Calculated properties

With r²SCAN+rVV10, we obtain for hexagonal NbWSe₄ (P6̄m2) an electric field gradient (EFG) Vzz at niobium nuclei of -7.57 ×10²¹ V/m², an asymmetry parameter of the electric field gradient at Nb of 0.03, a magnitude of the Nb quadrupole coupling constant of 58.5 MHz, a position of the highest-frequency peak in the niobium NQR spectrum of 9.76 MHz, an electric field gradient (EFG) Vzz at tungsten nuclei of -19.2 ×10²¹ V/m² and an asymmetry parameter of the electric field gradient at W of 0.00.
With r²SCAN+U+rVV10, we obtain for monoclinic iron(II) iodide (C2/m) a bulk modulus B of 21 GPa.
With r²SCAN, we obtain for monoclinic Au₂InSn₂ (P2₁/m) a formation enthalpy of -0.11 eV/atom.
With r²SCAN+rVV10, we obtain for trigonal CuSb₂ (P3̄m1) a plasma frequency of 7.54 eV, a root-mean-square Fermi velocity of 10.6 ×10⁵ m/s, an interconnect figure of merit ρλ of 9.58 ×10⁻¹⁶ Ω m², a minimum plasma frequency of 6.93 eV, a largest intraband plasma frequency of 7.82 eV and a resistivity–mean free path product along the best axis of 9.01 ×10⁻¹⁶ Ω m².